DFT results

tetragonal ordered CsGa₀.₅Al₀.₅Te₂ (space group I4̄2m, No. 121) was studied in r2SCAN+rVV10, where its magnetic moment equals 0.00 Bohr magnetons per atom. Within r2SCAN+rVV10, orthorhombic ordered SnTe₀.₅Se₀.₅ (space group Pmc2₁, No. 26) is found to have a magnetic moment of 0.00 Bohr magnetons per atom. Ca3Pd12Ag (space group Im-3m) was studied in BEEF-vdW, where its magnetic moment equals 0.00 Bohr magnetons per atom. Within r2SCAN meta-GGA, tetragonal Ta₃Zn (space group P4/nmm, No. 129) is found to have a magnetic moment of 0.00 Bohr magnetons per atom. Within r2SCAN+rVV10, orthorhombic La₄PoTe₅ (space group Pmc2₁, No. 26) is found to have a magnetic moment of 0.00 Bohr magnetons per atom. CaLa2Cu2Zn4 (space group Cmmm) was studied in GGA-PBEsol, where its magnetic moment equals 0.00 Bohr magnetons per atom. Within r2SCAN meta-GGA, monoclinic K₂BiCu₄O₈ (space group P2/c, No. 13) (remark: the magnetic order is undecided) is found to have a magnetic moment of 0.07 Bohr magnetons per atom. monoclinic Ni₉Rh₂O₁₃ (space group C2/m, No. 12) was studied in r2SCAN meta-GGA, where its magnetic moment equals 0.00 Bohr magnetons per atom.